Simulation summary

- hafnium(IV) oxide (Pca21), N–vacancy pair moving on the O sublattice, path: the lowest for long-range travel along one line, charge -1: r²SCAN (remark: a change of spin could lower the barrier; a rival form or path lies close; not checked against measurements) migration volume (positive if pressure raises the barrier) 2.7 Å3, biaxial strain sensitivity of the activation energy for migration, (001) plane, tension positive 40 meV/%, slope of the hopping barrier versus tensile strain for uniaxial loading along [100] 22 meV/%
- CHCH2OH(ads) → CCH2OH(ads) + H(ads) on the Ru(0001) surface: harmonic transition-state theory on RPBE//rev-vdW-DF2 log10 of the forward rate constant in s⁻¹ at 200 °C 13.0, log10 of the forward rate constant in s⁻¹ at 300 °C 13.1, log10 of the forward rate constant in s⁻¹ at 400 °C 13.1, log10 of the reverse rate constant in s⁻¹ at 300 °C, per site at unit coverages 8.2
- indium monophosphide (F-43m), Zr_In at the (111) intrinsic stacking fault, net charge +1 e: r2SCAN (VASP) Bader charge of Zr at the site nearest the fault plane 1.9 e, d_min(Zr–P) at the site closest to the fault plane 2.536 Å, off-center displacement of Zr at the site closest to the fault plane 0.03 Å, Bader charge of Zr far from the fault 1.9 e, distance from Zr to its nearest P neighbor in the bulk-like region far from the fault 2.539 Å, off-center displacement of Zr far from the fault 0.00 Å
- adsorbed B atom on Si-terminated t-WSi2(112): r2SCAN+rVV10//rev-vdW-DF2 (remark: the same calculation in rev-vdW-DF2 missed its lab check; an adsorbed atom has sunk below the surface) formation energy referenced to gas-phase BH3 and H2 -0.42 eV
- SiOCH model surface of methylated a-SiO2 (2.8 Si-CH3/nm², 1.4 OH/nm²), reaction O-H* + Si(nBu)(OH)3 → O-Si(nBu)(OH)2* + H2O (Si(nBu)(OH)3 = butyltrihydroxysilane), lateral cell area: 1.45 nm²: r2SCAN+rVV10 (remark: one patch of a glass that a learned potential made; the slab may have a lower form) dTS(H–O) of the bond formed in the reaction 1.01 Å, dTS(Si–O) of the bond formed in the reaction 2.14 Å, dTS(O–H) of the bond cleaved in the reaction 1.63 Å, dTS(Si–O) of the bond cleaved in the reaction 1.85 Å, TS imaginary frequency (lower bound) 201 cm^-1
- decomposition of chemisorbed OH into hydrogen and oxygen adatoms on Rh(111) pre-covered with 9.9 oxygen atoms per nm², simulation cell of 1.01 nm² in the surface plane: harmonic transition-state theory on optB88-vdW//rev-vdW-DF2 (remark: the same calculation in rev-vdW-DF2 missed its lab check on clean surfaces' barriers; the layer rearranges into a higher form than its reference, and a lower one may exist; the search may have missed a lower arrangement of the layer; the products may have a lower form, or attract) log10 of the reverse rate constant in s⁻¹ at 300 °C, per site at unit coverages 8.5
- an O vacancy in amorphous In-Ga-Zn oxide (In:Ga:Zn = 2:1:3), 162-atom sample no. 3: HISS + transition-state theory with r2SCAN prefactors (remark: a learned potential made the glass; not checked against measurements; a lower path may be missing) Ea from an Arrhenius fit of the defect diffusivity over 100–400 °C, charge state +2 1.49 eV, lg(D0 / cm² s⁻¹), charge state +2, Arrhenius fit over 100–400 °C -1.5
- clean (110) facet of W, reaction HBpin → C6H12BO2* + H* (by C-H scission; HBpin = pinacolborane), lateral cell area 1.13 nm², under 10 Pa of gas: transition-state theory on optB88-vdW//r2SCAN+rVV10 (remark: r2SCAN+rVV10 missed its lab check on sticking probabilities; with estimated vibrations) log10 of the forward rate constant from the adsorbed state (s⁻¹) at 250 °C 7.6
- O-site N dopant in amorphous InGaZnO (In/Ga/Zn = 3/1/1), local environment of the original O: three Zn–O bonds (1.96, 2.06, 2.14 Å), one In–O bond (2.08 Å): HSE (remark: a learned potential made the glass; not checked against measurements, and a related check on crystals missed; a single hole may be bound too weakly; one site in one model) donor ionization energy (0/+1) 0.48 eV, E_CBM - E(-1/0) 0.09 eV, E(0/+1) - E_VBM 1.91 eV, acceptor ionization energy (-1/0) 2.30 eV
- IGZO (R3m), Se_O, ordered structure, O site coordinated by 1 Ga and 3 Zn, neutral charge state, defect concentration 1×10²⁰ cm⁻³: PBEsol (partly with r2SCAN force constants) + T-matrix and Boltzmann transport (remark: the same calculation in r2SCAN missed its lab check; the real, disordered material conducts heat much less well) mean phonon-defect scattering rate τ⁻¹ at 0.5 THz from the mass perturbation VM alone 0.0052 ns⁻¹, mean phonon-defect scattering rate τ⁻¹ at 1 THz from the mass perturbation VM alone 0.091 ns⁻¹, mean phonon-defect scattering rate τ⁻¹ at 1.5 THz from the mass perturbation VM alone 0.53 ns⁻¹, mean phonon-defect scattering rate τ⁻¹ at 2 THz from the mass perturbation VM alone 2.7 ns⁻¹, mean phonon-defect scattering rate τ⁻¹ at 3 THz from the mass perturbation VM alone 20 ns⁻¹, mean phonon-defect scattering rate τ⁻¹ at 4 THz from the mass perturbation VM alone 22 ns⁻¹
- amorphous InGaO_x (In/Ga = 1/5), O atom (bonded to 3 Ga at 1.85 to 1.98 Å) (the higher in coupling of 2 such), pristine structure from quench run 1: r²SCAN (remark: such values missed their lab check; a learned potential made the glass) ¹⁷O NMR quadrupolar coupling parameter C_Q 5.86 MHz, asymmetry parameter of the nuclear quadrupole interaction 0.55
- clean ruthenium (0001) versus OH-terminated amorphous SiO2 (4.1 OH/nm²), initial uptake of bis(cyclopentadienyl)ruthenium after the inhibitor trimethoxy(propyl)silane (100 Pa; a layer with a one-molecule gap in each cell wherever it stays), precursor gas at 10 Pa: transition-state theory on rev-vdW-DF2//r2SCAN+rVV10 (no better than guessing on published processes) (remark: this method missed its lab check on sticking probabilities; first steps on ideal surfaces, not a film's selectivity; one patch of a glass that a learned potential made; the slab has a lower form; this approach missed its lab check on selectivity; uptake on Ru(0001) is rough) decadic logarithm of the uptake rate ratio r(Ru(0001))/r(SiO2) at 150 °C 14.7, decadic logarithm of the uptake rate ratio r(Ru(0001))/r(SiO2) at 250 °C 10.9, decadic logarithm of the uptake rate ratio r(Ru(0001))/r(SiO2) at 350 °C 8.4
- Ni(CH2CHCH2) adsorbed on Ni-terminated δ-Ni2Si(100) (axes b < a < c): optB88-vdW//rev-vdW-DF2 (remark: the same calculation in rev-vdW-DF2 missed its lab check) formation energy referenced to solid Ni and gas-phase CH4 and H2 2.06 eV
- α-quartz GeO2 (P3121), vacancy of Ge, charge 0, atom: O with 2 O at 1.42 to 1.48 Å, part of the defect: HSE06 ΔSCF on r2SCAN geometries (remark: such values missed their lab check) change in oxygen 1s binding energy from its perfect-crystal value 3.34 eV
- first transition state in the aqueous cleavage of the Si-O bond of SiF3-OSi(OH)F2 (a cluster model of SiO2) by acid hydrolysis with H3O⁺, 3 further explicit waters, etchant at 1 mol/L, associative path; at this point: Si-O forms: B3LYP-D4/C-PCM Si–O(leaving group) distance 1.605 Å, imaginary frequency (absolute value) 123 cm^-1, length of the forming Si–O bond 2.277 Å, ∠(incoming group···central atom–leaving group) 82 degrees
- hydroxylated monoclinic ZrO2(-111) facet bearing 4.5 bridging OH groups per square nanometer, reaction O-[C4H12NSi]* + Hf(NMe2)4 → O-Hf(NMe2)3* + [C4H12NSi]NMe2* (Hf(NMe2)4 = tetrakis(dimethylamido)hafnium) at a full inhibitor layer of bis(dimethylamino)dimethylsilane (bound by SiMe2(NMe2)2 + H* → SiC4H12N* + C2H7N; 2.3 per nm²), less one molecule per cell,, lateral cell area 1.33 nm², under 10 Pa of gas: transition-state theory on rev-vdW-DF2//r2SCAN+rVV10 (remark: not checked against measurements; an unconfirmed saddle; with estimated vibrations) log10 of the forward rate constant from the adsorbed state (s⁻¹) at 250 °C -21.2
- β-Si3N4(0001) with 6.0 NH2 and 6.0 NH per nm², surface N atom (bonded to H and Si, and to Ti of the adsorbate; accepting an H bond from N, donating an H bond to N; level with the adsorbate-free surface's top heavy atom) beside the adsorbed product of the step N-Ti(NMe2)3* + NH3 → N-Ti(NH2)(NMe2)2* + HNMe2 (earlier: Ti(NMe2)4 binds at N-H and loses NMe2 as HNMe2), coverage 0.67 per nm²: r2SCAN ΔSCF on r2SCAN+rVV10 geometries (remark: its lab check passed, but had no case like this; the product may have lower forms) BE(N 1s) relative to E_vac of the surface prior to adsorption (single-line experimental calibration) 400.45 eV, N 1s core-level shift with respect to the substrate line 0.03 eV, N 1s CLS in the initial-state approximation, relative to the substrate peak 0.11 eV, final-state term of ΔEB(N 1s) relative to the substrate peak -0.08 eV
- Si-N bond breaking by H3PO4(aq) in SiBN modeled as a Si(NH2)3-NHBH2 cluster, 3 added explicit waters, c(etchant) = 1 mol/L, associative path instead of the lowest path located: ωB97M-V/C-PCM//B3LYP-D4 (remark: this method missed its lab check; ωB97M-V's Si-N barriers are far below those from measured etch rates) ΔG‡(25 °C, largest rise from reactants or any earlier minimum) 119.0 kJ/mol
- amorphous Ga-Zn oxide (Ga:Zn = 2:1), O atom (bonded to 1 Ga and 2 Zn; 3.08 Å from the defect) at an O vacancy (charge +2; the missing O was bonded to 2 Ga and 1 Zn; nearest metals Zn at 2.6 Å, Ga at 2.9 Å, Ga at 3.0 Å, Ga at 3.1 Å and Ga at 3.2 Å): HSE06 on r2SCAN geometries (remark: such values missed their lab check; a learned potential made the glass; the sign means little, as η is near 1) ¹⁷O NMR quadrupolar coupling parameter C_Q 4.91 MHz
- wurtzite GaN with Be on 16.7% of the cation sites and Si on 16.7% of the cation sites, stress-free, one quasi-random Ga32Be8Si8N48 cell, single domain: r2SCAN+rVV10 e33^clamped-ion -0.79 C/m2, internal-strain contribution to the piezoelectric constant e33 1.43 C/m2, elastic constant C33 without internal-strain relaxation 511 GPa
- CH3CH2CH2CH3 adsorbed on TiN(100) exposing both N and Ti atoms: r2SCAN+rVV10//rev-vdW-DF2 (remark: the same calculation in rev-vdW-DF2 missed its lab check on binding energies) adsorption Gibbs free energy ΔG_ads(T, p) at T = 200 °C and p = 10 Pa, harmonic approximation 0.60 eV, adsorption Gibbs free energy ΔG_ads(T, p) at T = 300 °C and p = 10 Pa, harmonic approximation 0.83 eV, adsorption Gibbs free energy ΔG_ads(T, p) at T = 400 °C and p = 10 Pa, harmonic approximation 1.05 eV
- a single Mg adatom on bare α-Al2O3(0001), unreacted with the surface: rev-vdW-DF2 (remark: the same calculation in r2SCAN+rVV10 missed its lab check) −E_ads, relative to the free atom (positive for stable adsorption) 1.24 eV
- amorphous In-Ga-Zn oxide (In:Ga:Zn = 5:1:6), O atom (bonded to 1 In, 1 Ga and 1 Zn at 1.80 to 2.11 Å), defect-free, quenched sample 4: r2SCAN with semicore states (remark: such values missed their lab check; a learned potential made the glass) ¹⁷O NMR quadrupolar coupling parameter C_Q 4.18 MHz
- GaAl7N8 (Cm), Ta_i, ordered alloy: HSE shortest Ta–N separation, defect charge +5 1.96 Å, shortest Ta–N separation, defect charge +3 2.07 Å, shortest Ta–N separation, defect charge +2 2.18 Å, shortest Ta–N separation, defect charge +1 2.19 Å, shortest Ta–N separation, defect charge 0 2.02 Å, shortest Ta–N separation, defect charge -1 2.06 Å